DFT results

At the DFT (LDA) level, Au$_{3}$In (Pm$\bar{3}$m) (remark: doubtful: it includes the strain energy of another functional's geometry) shows an energy relative to the P-3m1 structure of -114.7 meV/atom.

At the CHGNet 0.3.0 (machine-learned potential) level, Li$_{2}$MnF$_{6}$ (P$\bar{3}$1m) shows an energy relative to the P-3m1 structure of -9.30 meV/atom.

At the PBE+D3(BJ) level, wurtzite CuI (P63mc) shows an energy relative to the P-3m1 structure of 18.14 meV/atom.

At the DFT-PBE level, La2O3 (P6/mmm) (started as P-62m) (remark: doubtful: it includes the strain energy of another functional's geometry) shows an energy relative to the P-3m1 structure of 207.6 meV/atom.

According to PET-OMat-S (machine-learned potential), BiTe (F-43m) (remark: doubtful: it includes the strain energy of another functional's geometry) has an energy relative to the P-3m1 structure of 372.7 meV/atom.

According to DFT (LDA), HgZnSe2 (P-4m2) (remark: doubtful: it includes the strain energy of another functional's geometry) has an energy relative to the P-3m1 structure of -148.7 meV/atom.

At the GFN1-xTB (tight binding) level, zinc-blende Si$_{0.5}$Sn$_{0.5}$ shows an energy relative to the P-3m1 structure of 131.5 meV/atom.

According to PET-OMAD-S (machine-learned potential), MoIr (R$\bar{3}$m) has an energy relative to the P-3m1 structure of -223.0 meV/atom.

According to DFT-PBEsol, Y2O3 (P6/mmm) (started as P321) has an energy relative to the P-3m1 structure of 174.3 meV/atom.

At the DFT-PBE level, SnSi2 (Fm-3m) (remark: doubtful: it includes the strain energy of another functional's geometry) shows an energy relative to the P-3m1 structure of 548.5 meV/atom.

At the PBE+D3(BJ) level, Cd2SeTe (P-4m2) (remark: doubtful: it includes the strain energy of another functional's geometry) shows an energy relative to the P-3m1 structure of -70.72 meV/atom.

At the r²SCAN+D4 level, BiSe (P2$_{1}$/c) (remark: doubtful: it includes the strain energy of another functional's geometry) shows an energy relative to the P-3m1 structure of 149.8 meV/atom.

At the DFT-PBE level, TiTa (R$\bar{3}$m) (remark: doubtful: it includes the strain energy of another functional's geometry) shows an energy relative to the P-3m1 structure of -12.57 meV/atom.